Computed values

According to SevenNet-l3i5 (machine-learned potential), BaCuPTe₄ (space group I-4, #82) has a formation enthalpy of -0.46 eV/atom.
At the PET-OMat-S (machine-learned potential) level, Sc4Cu3Pd (space group Cmmm) shows a formation enthalpy of -0.43 eV/atom.
At the HSE06+D3(BJ) level, C₁₀H₈Cl₂AgI₂N₂ (space group P-1, #2) (remark: doubtful: it includes the strain energy of another functional's geometry) shows a formation enthalpy of -0.04 eV/atom.
According to SevenNet-0 (machine-learned potential), KCN5O2 (space group Cc) has a formation enthalpy of -0.21 eV/atom.
According to r²SCAN+D3(BJ), Ag₁₂Bi₃Sn (space group P4/mmm, #123) has a formation enthalpy of 0.08 eV/atom.
According to PET-OMat-S (machine-learned potential), Ru₇Ag (space group Fmm2, #42) has a formation enthalpy of 0.28 eV/atom.
At the rVV10 level, In2Pb3S3Te3 (space group R3m) shows a formation enthalpy of -0.41 eV/atom.
According to r²SCAN+rVV10, Tl₂MnSiTe₄ (space group I-42m, #121) has a formation enthalpy of -0.36 eV/atom.